Computed values

Within r2SCAN, Sr2Se3 (I41md) (at a pressure of 3 GPa) (remark: without LO-TO splitting) is found to have a highest-frequency Γ mode without LO–TO splitting of 259 cm⁻¹.
Within r2SCAN, NiBaSi2 (R3m) is found to have a calculated Eg of 0.00 eV.